At the SevenNet-l3i5+D3(BJ) (machine-learned potential) level, magnesium silver tin selenide (MgAg$_2$SnSe$_4$) [I$\bar{4}$2m, tetragonal] (biaxial ε$_∥$ = +0.5%, (100) plane) shows a lowest optical phonon frequency at Γ (imaginary shown as negative) of 26.45 1/cm.